Computed values

Within PBEsol, CoNiGeSi (#11) is found to have a V/N of 12 Å³ per atom. lead bromide (PbBr2) (#64) (+3% isotropic strain within the (001) plane) was studied in LDA, where its energy relative to the unstrained structure equals 5.685 meV/atom and its mean biaxial stress (tension positive) equals 0.891 GPa. Within HSE03, ordered Hf0.5Ti0.5S2 (#164) (uniaxial strain ε = +2.4% along [0001]) is found to have a calculated energy gap of 0.8 eV. PbRe2O6 (#166) (uniaxial strain ε = +1.2% along [0001]) was studied in PBE, where its average transverse strain equals -0.004 %. InGa2P3 (#156) (uniaxial strain ε = -2% along [0001]) was studied in PBEsol, where its unit-cell parameter a equals 3.966 Å, its c equals 9.521 Å, its mass density equals 4.445 g/cc, its average distance from each atom to its closest neighbor equals 2.366 Å, its minimum distance from In to its nearest neighbors equals 2.472 Å and its longest In–neighbour distance in the first coordination sphere equals 2.513 Å. La2YAlO6 (#123) was studied in PBEsol, where its electron effective mass m* equals 0.64 m0. Ba2SrTi3O9 (#65) was studied in PBEsol, where its unit-cell parameter a equals 5.591 Å, its lattice parameter b equals 16.75 Å, its c equals 3.950 Å, its mass density equals 5.835 g/cc, its average distance from each atom to its closest neighbor equals 2.131 Å and its minimum distance from Ti to its nearest neighbors equals 1.961 Å. Na2LiClBr2 (#156) (-2% isotropic strain within the (0001) plane) was studied in GLLB-SC, where its calculated smallest valence-to-conduction band gap at the same k-point equals 7.866 eV. Within r2SCAN+rVV10, Ca2BiTaO6 (#25) is found to have a calculated energy gap of 1.7 eV. Within PBE+U, KTl2CrO3 (#62) is found to have a unit-cell parameter a of 7.325 Å, a lattice parameter b of 7.085 Å and a c of 10.87 Å. Within PET-OMAD-S (machine-learned potential), Nb3VC3Si (P3m1) is found to have a lowest q = 0 optical phonon frequency ν_opt (minus sign if imaginary) of 64.50 cm-1. ZrHfO4 (R-3m) was studied in PBEsol, where its stiffness matrix element C33 equals 357.3 GPa, its stiffness matrix element C44 equals 176.5 GPa, its Poisson's ratio from the Hill-averaged bulk and shear moduli equals 0.308, its longitudinal acoustic velocity (polycrystalline average) equals 6.968 km s⁻¹, its vt (polycrystal) equals 3.670 km s⁻¹ and its Debye temperature (elastic) equals 553.9 K. ordered LiSrP0.5As0.5 (#25) was studied in PET-MAD-S 1.6 (machine-learned potential), where its V/N equals 23 Å³ per atom. Within PBE, an isolated sheet of germanium monosulfide (GeS) (uniaxial Δa/a0 = +0.75%, with a the shortest lattice vector) (remark: without LO-TO splitting) is found to have a highest Γ-point phonon frequency of 332 cm-1. VTa2NbN4 (P3m1) (on the lattice of ZrTa2NbN4) was studied in PBE, where its calculated energy gap equals 0.0 eV. Co6PtNi (P-6m2) was studied in EAM (force field), where its V/N equals 11 Å³ per atom.